Compound & Space group & Theory & Density [g/cm³] & Energy above competing phases [meV/atom] & Cohesive energy [eV/atom] \\
\hline
monoclinic Cu2CdGeTeSe3 & Cm, No. 8 & DFT (r2SCAN) & 5.75 & 17 & 3.18 \\